Calculated properties

As measured, unstrained Ta2O5 (phase not stated) has a density of 8.2 g/cm³ (printed as specific gravity). Calculations on Ta2O5 (Cmmm) (+2.4% biaxial strain in the (010) plane) with DFT-r2SCAN yield a lattice constant a of 3.930 Å, a lattice constant b of 12.86 Å, a lattice constant c of 3.950 Å, a density of 7.353 g/cm³, a mean distance to the nearest neighbour of 1.954 Å and a shortest distance from Ta to its first shell of neighbours of 1.897 Å.
Calculations on Lu$_2$InSn$_3$O$_6$ (No. 12) with DFT-r2SCAN yield a shortest distance from O to its first shell of neighbours of 2.199 Å and a longest distance from O to its first shell of neighbours of 2.295 Å.
With DFT (LDA), we obtain for YIrH$_6$ (No. 166) a mean electron effective mass of 0.49 electron masses.
With DFT-PBEsol, we obtain for PbSiGe$_6$ (No. 82) a density of states within about 0.4 eV of the Fermi level of 0.068 states/eV per atom, a shear modulus (Hill average) of 39.93 GPa, a Young's modulus (Hill average) of 98.48 GPa, a highest zone-centre vibration of the computed cell of 353.4 cm⁻¹, an energy of mixing from PbGe3 and SiGe3 in the I-42d structure of 23.50 meV/atom and a Poisson's ratio (Hill average) of 0.233.